Computed values

compound & symmetry & system & method & remark & result \\
\hline
SrPdP(11-20) surface & P-6m2, hexagonal & film thickness 10.2 Å & hybrid DFT (HSE06) & - & workfunction 3.6 eV \\
Zr$_{2}$B & C2/m, monoclinic & - & SevenNet-l3i5 (machine-learned potential) & - & volume 17 Å³/atom \\
Y$_{2}$CoIr$_{2}$Rh & C2/m, monoclinic & - & DFT-PBEsol & - & volume 17 Å³/atom \\
CsLiCdO$_{2}$ & P-1, triclinic & - & DFT-PBEsol & doubtful: it relaxed to a cell whose proportions differ from the given one's by over 8% & B$_{0}$ 48 GPa \\
NiCuAl$_{3}$(11-20) surface & R3m, rhombohedral & film thickness 5.5 Å & DFT-PBEsol & - & workfunction 4.4 eV \\
V$_{2}$MnSn$_{3}$Si$_{3}$ & C2, monoclinic & - & DFT-PBEsol & - & average bond length from Si to its 10 closest atoms 2.750 Å; average bond length from Sn to its 10 closest atoms 2.761 Å \\
NaCl-type MnN & - & Nb-for-Mn substitution, sublattice concentration 1/16 & DFT-PBEsol & not the ground state & ΔE$_{sub}$ -1.7 eV \\
KInS & Cmcm & (001) surface, 15.0 Å film & HISS & doubtful: it includes the strain energy of another functional's geometry & γ$_{surf}$ 0.2 J/m2 \\
TiPo & P63/mmc & (10-10) surface, 9.7 Å film & DFT (LDA) & - & γ$_{surf}$ 0.8 J/m2 \\
HfS3 & P21/m & La substituting for Hf, 1 in 8 & rVV10 & - & total magnetic moment per cell 1 μ_B; largest atomic spin magnetic moment 0.072 μ_B \\
MoSn$_{5}$ & I4/mcm, tetragonal & neutral missing Mo atom, simulation box of 24 atoms & HISS & - & DOS near E$_{F}$ (about ±0.4 eV) 0.372 states/eV per atom \\
TiS$_{2}$ & P-3m1, trigonal & Mg-for-Ti substitution, sublattice concentration 1/9 & rVV10 & - & DOS near E$_{F}$ (about ±0.4 eV) 0.301 states/eV per atom \\
TiSi5C6 & R3 & neutral C-on-Si antisite (site 1 of 3), 48-atom cell, from the pure elements & MACE-MPA-0 (machine-learned potential) & - & energy of formation 4.2 eV \\
SrMgPdAg & R3m, rhombohedral & - & DFT-PBEsol & - & DOS near E$_{F}$ (about ±0.4 eV) 0.387 states/eV per atom \\
TiRh$_{2}$Sn & I4/mmm, tetragonal & - & DFT (r2SCAN) & doubtful: the average over energy may be far from the value at the Fermi level itself, and can even change the other way & DOS near E$_{F}$ (about ±0.4 eV) 0.539 states/eV per atom \\
HfTa$_{2}$Te$_{6}$ & C2/m, monoclinic & - & optPBE-vdW & without LO-TO splitting & highest Γ-point phonon frequency 196 cm-1 \\